When the band of the O-H stretch of OH bonded to two Hf (2 modes per cell) at the reacting site after the step O-H* + O-HfCl3* → (O)2HfCl2* + HCl (earlier: HfCl4 binds at O-H and loses Cl as HCl) on amorphous HfO2 with 6.7 OH/nm² (cell area 1.2 nm²) is calculated with r2SCAN+rVV10 (remark: not checked against measurements; one small patch, and a learned potential made the glass; the product may have lower forms), the absolute IR intensity A per cell (E-field perpendicular to the surface) is 37 km/mol.
We ran r2SCAN+rVV10 on r2SCAN geometries on one impact of a neutral 35 eV Ar atom on amorphous SiO2 with 4.1 nm⁻² Si-CH3 (normally incident, offset 0.1 Å from the centre of the widest interatomic gap at the top, straight-line path 1.83 Å from one O 1.7 Å below the top and 1.53 Å from a second O 2.5 Å below the top, T_s = 0 K, at maximum projectile force) (remark: not checked against measurements; one trajectory, not a mean; a learned potential made the glass) and found that its potential energy change ΔE_pot from the resting slab and far-off projectile is 15.31 eV.
We ran r2SCAN+rVV10 on r2SCAN geometries on the recoil ejection of H from the surface of Si0.5Ge0.5(100), with OH on each dimer's Si and H on its Ge, on alternate sides of the row (kick along the outward normal to the H atom, which has 1 H-Ge bond to the surface and lies 0.64 Å below the highest atom, 1.22 nm² cell at 0 K) (remark: not checked against measurements) and found that its frozen-geometry removal energy E_rem of neutral H is 3.17 eV.
We ran r2SCAN + harmonic transition-state theory on H migration by the interstitial mechanism in TaN (space group P-62m) (no tunneling, in the slowest direction, within the (001) plane) (remark: not checked against measurements) and found that its log10 diffusivity (m²/s, T = 100 °C) is -47.8, its log10 diffusivity (m²/s, T = 400 °C) is -28.9, its log10 diffusivity (m²/s, T = 800 °C) is -20.1 and its common logarithm of the diffusion frequency factor D₀ in m²/s at 400 °C is -5.3.
When the band of the Si-H stretch of SiH bonded to three Si (one mode per cell) at the reacting site after the step SnH4(g) → SnH3* + H* (at neighbouring atoms of two dimers in one row (bare Si and bare Ge)) on bare Si(001)-2×1 (cell area 2.4 nm²) is calculated with GGA-PBEsol (remark: not checked against measurements; the product may have lower forms), the absolute IR intensity A per cell (E-field perpendicular to the surface) is 8.3 km/mol.
We ran r2SCAN on r2SCAN+rVV10 geometries on a surface O atom (bonded to 3 In, and to C of the adsorbate; 0.1 Å above the adsorbate-free surface's top heavy atom) beside intact adsorbed acetic acid on (111)-oriented bixbyite In2O3 with a bare surface (adsorbed at an areal density of 0.56/nm²) (remark: at best metastable, as a reacted form is lower) and found that its ground-state Bader charge of O is -1.20 e and its q_Bader(O) with the core hole (hole charge included) is -0.75 e.
We ran HSE06 on r2SCAN geometries on a Zn atom (bonded to 4 O; 3.69 Å from the defect) at an O vacancy holding one H (charge -1; as H on metal; the missing O was bonded to 2 In and 2 Zn; nearest metals Zn at 1.8 Å, Zn at 1.9 Å, In at 2.1 Å, In at 2.6 Å and Zn at 3.7 Å) in amorphous indium gallium zinc oxide with an atomic ratio of In:Ga:Zn = 3:1:1 (remark: such values missed their lab check; a learned potential made the glass; it may ionize in a larger cell; metals trap two of the electrons, and in HSE06 such forms are almost never as stable as charge +1) and found that its ⁶⁷Zn quadrupolar coupling constant C_Q is -29.5 MHz.
We ran DD-r2SCAN on W_Si in 3C-SiC (space group F-43m) (total magnetic moment 0 μB for q = +2 and 1 μB for q = +1) (remark: such values missed their lab check) and found that its lattice relaxation energy in charge state +2, starting from the relaxed structure of charge state +1 is 0.33 eV, its HR factor, q = +2, starting at the q = +1 geometry is 3.9, its effective vibrational quantum ħΩ at charge +2 along the generalized coordinate Q between charge states +2 and +1 is 79 meV, its lattice relaxation energy in charge state +1, starting from the relaxed structure of charge state +2 is 0.33 eV, its HR factor, q = +1, starting at the q = +2 geometry is 3.9 and its effective vibrational quantum ħΩ at charge +1 along the generalized coordinate Q between charge states +2 and +1 is 78 meV.
When a germanium dangling bond back-bonded to three germanium atoms near the interface of HfO2 with Ge(001) (0.7 Å into the Ge from interface 2, the lower (001) face of Ge against HfO2, total charge 0, reaction: Ge-H + HF → Ge-F + H2) is calculated with HISS (remark: one path at one site in one model; an end point may not be fully relaxed; more than one step, with one saddle converged; HSE06 and r2SCAN have different tops; not checked against measurements), the reverse barrier is 0.73 eV.
When Co impurity in Au (space group Fm-3m) is calculated with RPBE on r2SCAN geometries (remark: the same calculation in r2SCAN missed its lab check on differences between solutes), the equilibrium activation energy for diffusion by the vacancy mechanism, relative to its most stable site is 0.92 eV.
When the reaction PH2* → PH* + H* on Al/Ru-terminated RuAl(110) is calculated with r2SCAN+rVV10//rev-vdW-DF2 (remark: the same calculation in rev-vdW-DF2 missed its lab check; the saddle is mainly another motion than the bond's breaking; the slab's lower magnetic state isn't used), the activation energy from the adsorbed reactant is 0.44 eV.
We ran harmonic transition-state theory on rev-vdW-DF2 on the reaction AlH(CH3)2* → AlH(CH3)* + CH3* on Al-terminated Al3Ta(110) precovered with 8.6 CH3O per nm² (1.4 nm² cell) (remark: this method missed its lab check on clean surfaces' barriers; the surface itself rearranges; the layer rearranges into a higher form than its reference, and a lower one may exist; an adsorbed state may be short-lived; the layer has a lower arrangement that the search missed; only an estimate, as no saddle converged) and found that its log10 of the forward rate coefficient in s⁻¹ at 200 °C is -0.6, its log10 of the forward rate coefficient in s⁻¹ at 300 °C is 1.5 and its log10 of the forward rate coefficient in s⁻¹ at 400 °C is 3.0.
When the etch step *Al + *OH + HCl(g) → *Al-Cl + H2O(g) (HCl turning OH into H2O; once the site has reacted with 1 HCl) on clean (1-102) face of α-phase Al2O3 (1.22 nm² surface cell) is calculated with r2SCAN+rVV10 (remark: the saddle covers only a later part of the step; charges from the smooth valence density), the Bader charge Q_B (reacting O, TS) is -1.52 e, the Bader charge Q_B (reacting Cl, TS) is -0.40 e and the Bader charge Q_B (reacting H, TS) is 0.39 e.
We ran rev-vdW-DF2 on a bilayer of MoSiGeN4 (N-Ge-N-Mo-N-Si-N from the bottom) on WSi2N4 sliding from AbBcBbA BcCaCcB to AbBcBbA CaAbAaC stacking (site letters run upward, cations lowercase and anions uppercase, layers constrained to equal in-plane lattice constants) (remark: not checked against measurements) and found that its in-plane lattice parameter a is 2.931 Å, its change in the electrostatic potential discontinuity, top-side minus bottom-side vacuum is -218.3 mV, its magnitude of ΔP_2D/2 on switching (out-of-plane dipole per unit area) is 0.966 pC/m and its peak interlayer shear stress (out of AbBcBbA BcCaCcB stacking) is 546 MPa.
We ran HSE06 ΔSCF on r2SCAN+rVV10 geometries on an S atom (in SH; bonded to H, and to In of the surface) of the adsorbed product of the step H2S → SH* + H* (H2S dissociates at a bond to H) on clean InP(110) (adsorbed at an areal density of 0.68/nm²) (remark: not checked against measurements; the product may have lower forms) and found that its S 2p3/2 binding energy shift relative to S bonded to 2 H in gas-phase H2S is -4.15 eV.
We ran HSE on B_i in beta-Si3N4 (remark: a lower state may be missing; the guest may have taken a host atom's site; the host's gap may be too narrow; this method missed its lab check) and found that its (3-/4-) thermodynamic transition level above the valence band edge is 5.07 eV and its (3-/4-) thermodynamic transition level below the conduction band edge is 0.69 eV.
When an In atom (neighbours O at 2.09, 2.11, 2.12 and 2.22 Å; nearest metal Zn at 2.99 Å; 1.99 Å from the defect) with the most spin in its sphere at an O vacancy with one H 2.0 Å away (charge 0; as H on metal; the missing O was bonded to 2 In and 2 Zn; the metals nearest to the vacant site are Zn at 1.9 Å, In at 2.0 Å, In at 2.2 Å, Zn at 3.0 Å and Zn at 3.3 Å) in amorphous In-Zn-O with In:Zn = 1:2 is calculated with HSE06 on r2SCAN geometries (remark: a learned potential made the glass; it may ionize in a larger cell; this form is never the stable one in HSE06), the N_s↑ − N_s↓ in the atom's PAW sphere is 0.058 electrons, the p contribution to the atom's net spin in its projector augmented-wave (PAW) sphere is 0.059 electrons and the d-orbital spin population in the atom's PAW sphere is 0.012 electrons.
We ran BEEF-vdW on rev-vdW-DF2 geometries on an ordered monolayer of the thiol C11H22S (R-SH → RS* + ½ H2, R = undec-10-enyl) on bare Co(0001) (3.81 molecules per nm², 1 per cell) (remark: not checked against measurements) and found that its per-molecule reaction energy ΔE_r (from the uncoated surface and gaseous reactant, ΔE_r < 0 favorable) is -1.93 eV and its substrate work function before coating is 5.14 eV.
We ran HSE on the (F_O–H_i) defect complex in zircon (ZrSiO4) (charge +1, spin 1/2, about C1 symmetry, nucleus: O with 1 Si at 1.61 Å and 2 Zr at 2.20 to 2.23 Å, 2.2 Å from the atom with the most spin) (remark: this charge is never the stable one) and found that its a_iso(¹⁷O) is 2.71 MHz, its ¹⁷O dipolar hyperfine coupling T (A∥ = a_iso + 2T) is -2.73 MHz, its net spin within the atom's Voronoi cell is 0.047 electrons and its l = 1 component of the spin population in the atom's PAW sphere is 0.005 electrons.
When an In atom (bonded to 5 O; 3.87 Å from the defect) at two interstitial H from a split H2 (charge 0; as one H on metal and a hydroxyl; the metals nearest to either H are Zn at 1.6 Å, Zn at 1.7 Å, In at 2.6 Å, Zn at 2.6 Å and In at 2.6 Å) in amorphous In-Zn-O with In:Zn = 2:1 is calculated with r²SCAN (remark: not checked against measurements; a learned potential made the glass; with the core hole its sign may differ), the initial-state In 1s core-level binding energy shift relative to the In average in the defect-free film is 0.30 eV and the initial-state In 1s core-level binding energy shift relative to the same atom in the defect-free structure is 0.16 eV.
We ran HISS on the (Ga_Hf–v_O) defect complex in ordered Hf0.5Zr0.5O2 (space group Pc) (O site, 2 Hf + 1 Zr neighbours at a mean 2.11 Å, net moment 1 μB at charge 0 and 0 μB at charge -1) (remark: one charge is never the lowest (negative U); such values missed their lab check) and found that its classical (Franck-Condon) emission energy for radiative electron capture at charge 0 is 0.80 eV and its vertical photoionization energy for electron emission from charge state -1 is 4.36 eV.
When the band of the rock of NH2 bonded to Ga (mixed with the wag of NH2 bonded to Ga and Hf; twist of NH2 bonded to Ga and Hf; the higher in wavenumber of 2 such; one mode per cell) at the reacting site after the step N-H* + HfCl4 → N-HfCl3* + HCl on GaN(10-10) with NH2 and H coadsorbed one per site on all first-layer Ga and N atoms respectively (cell area 1.0 nm²) is calculated with r2SCAN+rVV10 (remark: the product may have lower forms), the participation of the named motion in the band is 35 %.
We ran PBEsol on HSE06 geometries on Pd_Al in 2H-AlN (charge -2, spin 1/2, about Cs symmetry, nucleus: Al with 4 N at 1.89 Å, 5.04 Å from the atom with the most spin) (remark: the isotropic part lacks core polarization) and found that its ²⁷Al isotropic hyperfine coupling constant is 13.1 MHz and its b(²⁷Al) = (A_∥ − A_iso)/2 is 1.17 MHz.
We ran PBEsol (partly with r2SCAN force constants) + T-matrix and Boltzmann transport on As_O in ZnInGaO4 (space group R3m) (ordered cell, site: O (nearest neighbors 1 Ga, 3 Zn), charge state: -1, defect conc.: 1e20 cm^-3, carrier scattering excluded, directional avg.) (remark: the same calculation in r2SCAN missed its lab check on dopants that give free carriers; the defect's scattering is probably a little low; the change in the bonds probably reaches beyond the atoms calculated; the real, disordered material conducts heat much less well) and found that its κ_L at 200 K is 24.9 W/m-K, its κ_L at 400 K is 12.0 W/m-K and its κ_L at 600 K is 8.16 W/m-K.
When the (Al_La–Y_La) defect complex in A-type La2O3 (charge +1, spin 1/2, about C1 symmetry, nucleus: Y with 7 O at 2.25 to 2.61 Å, part of the defect, 2.47 Å from the atom with the most spin) is calculated with HSE (remark: a lower, rearranged state exists; the isotropic part lacks core polarization), the ⁸⁹Y hyperfine A-tensor eigenvalue of smallest magnitude is 6.66 MHz, the intermediate-magnitude principal value of the ⁸⁹Y hyperfine tensor is 6.88 MHz and the yttrium-89 principal hyperfine coupling of greatest magnitude is 7.30 MHz.
We ran LDA on a (111) superlattice of perovskite CaTiO3 and CaZrO3 (2 and 2 cation planes in turn, stress-free, space group Pc, pseudocubic axes a ≤ b ≤ c) (remark: the same calculation in r2SCAN+rVV10 missed its lab check) and found that its polar soft-mode frequency ω_SM along a is 99 cm^-1, its wavenumber of the soft transverse optical phonon polarised along b is 129 cm^-1, its frequency of the soft mode polarized along c is 129 cm^-1, its soft-mode fraction of the ionic dielectric constant along a is 0.24, its soft-mode fraction of the ionic dielectric constant along b is 0.15 and its relative weight of the soft mode in the phonon part of the permittivity (E ∥ c) is 0.15.
When diffusion of Au along the coincidence interface between Cu(111) and Ti-terminated TiN(111) (4:3 coincidence cell, rotation angle 30°, TiN strained by -2.4% and -2.4%) is calculated with RPBE (remark: the same calculation in r2SCAN missed its lab check; an idealized interface; may depend on the cell's width), the activation energy in the easiest direction minus the bulk value is -0.26 eV and the ΔQ + E_seg for the direction of lowest activation energy, with ΔQ = Q_gb − Q_bulk is -0.52 eV.
We ran transition-state theory on RPBE with r2SCAN+rVV10's prefactor on a single Ti adatom on uncoated NiAl(110) (remark: the same calculation in r2SCAN+rVV10 missed its lab check on barriers) and found that its Γ_hop per path in the second easiest direction at 25 °C is 320 s⁻¹, its Γ_hop per path in the second easiest direction at 100 °C is 32000 s⁻¹, its Γ_hop per path in the second easiest direction at 250 °C is 6.2e+06 s⁻¹ and its Γ_hop per path in the second easiest direction at 400 °C is 1.2e+08 s⁻¹.
We ran LAK + defect scattering theory on the (C_i–v_Y) defect complex in YSi (space group Cmcm) (in a hole beside the vacant site) (remark: not checked against measurements; probably only metastable against splitting into two defects) and found that its direction-averaged residual resistivity per atomic percent in the dilute limit is 96.3 μΩ cm per at.%.
We ran r2SCAN-D4/SMD//B3LYP-D4 on the aqueous oxidation of the Ge-Si bond of GeH2F-SiH3 (a cluster model of SiGe) by H2O2 (3 further explicit waters, etchant at 1 mol/L, multistep oxidation) (remark: this method missed its lab check) and found that its free energy of the pre-reaction complex with respect to the isolated reactants at 25 °C is 19.8 kJ/mol, its Gibbs energy change on forming the intermediate (bond not yet broken) from the isolated reactants at 25 °C is 60.0 kJ/mol, its Gibbs energy of the second transition state relative to the separated reactants (Ge-O forms, Ge-Si breaks and O-O breaks, 25 °C) is 76.5 kJ/mol and its G_rel of the product complex (25 °C, reference: infinitely separated reactants) is -421.3 kJ/mol.
We ran optB88-vdW//rev-vdW-DF2 on the reaction Si2Cl6* → 2 SiCl3* on Co/Si-terminated CoSi(100) precovered with 6.8 Cl per nm² (surface cell area 1.17 nm²) (remark: the same calculation in rev-vdW-DF2 missed its lab check on clean surfaces' barriers; the layer rearranges into a higher form than its reference, and a lower one may exist; only an estimate, as no saddle converged; it binds differently on the clean surface) and found that its TS energy shift, covered minus clean surface, gas-referenced is 4.57 eV.
We ran r²SCAN on an O atom (of a hydroxyl; neighbours Ga at 1.87 Å (which has 4 O), In at 2.37 Å (6 O); H at 0.970 Å; 0.97 Å from the defect) at interstitial H (charge -1; as a hydroxyl; nearest metals Ga at 2.4 Å, In at 2.7 Å, Ga at 3.0 Å, Ga at 3.3 Å and Ga at 3.4 Å) in amorphous indium gallium zinc oxide with an atomic ratio of In:Ga:Zn = 1:4:1 (remark: not checked against measurements; a learned potential made the glass; metals trap two of the electrons, and in HSE06 such forms are almost never as stable as charge +1; includes a lasting rearrangement of the glass; without the cell's charged background, about 0.2 eV higher per unit of positive charge; with the core hole its sign may differ) and found that its initial-state O 1s core-level binding energy shift relative to the O average in the defect-free film is 0.73 eV and its initial-state O 1s core-level binding energy shift relative to the same atom in the defect-free structure is 1.83 eV.